Within SevenNet-0+D3(BJ) (machine-learned potential), In3GaTe2Se2 (P3m1) (+1% uniaxial strain along [1-100]) is found to have a V/N of 31.3 Å³/atom.

Within PBE, tetragonal Pt6ZnSn (P4/mmm, #123) is found to have a lattice constant a of 5.648 Å, a c-axis lattice parameter of 3.997 Å, a density ρ of 17.64 g/cc and a mean distance to the closest neighbouring atom of 2.793 Å.

Cd3HgZn2Se6 (P3m1) (+0.75% biaxial strain in the (0001) plane) was studied in PBE, where its lattice constant a equals 4.295 Å, its c-axis lattice parameter equals 21.01 Å, its density ρ equals 5.652 g/cc, its mean distance to the closest neighbouring atom equals 2.591 Å, its shortest Hg–neighbor distance in the first coordination shell equals 2.686 Å and its longest Hg bond length in the first coordination shell equals 2.699 Å.

Hf2Ti5N7 (C2/m) (C2/m order with 52% unlike pairs) was studied in PBEsol, where its near-Fermi-level density of states (DOS, window half-width ≈ 0.4 eV) equals 0.408 states/eV per atom.

hexagonal ordered VW0.5Mo0.5S4 (P-6m2, #187) (+1.5% biaxial strain in the (0001) plane, other dimensions held) was studied in LDA, where its near-Fermi-level density of states (DOS, window half-width ≈ 0.4 eV) equals 0.396 states/eV per atom and its largest on-site spin moment equals 0.001 μB.

Within r²SCAN, hexagonal K5CuSe3 (P-62m, #189) (on the lattice of K5NaSe3) is found to have a theoretical Eg (direct) of 0.913 eV.

rhombohedral ordered Al0.6Ga0.4P0.8As0.2 (R3m, #160) was studied in GFN1-xTB (tight binding), where its V/N equals 21.9 Å³/atom.

Within PBE, rhombohedral Mg2AsBr (R3m, #160) (at 2 GPa) is found to have a (V − V0)/V0 of -7.717 %.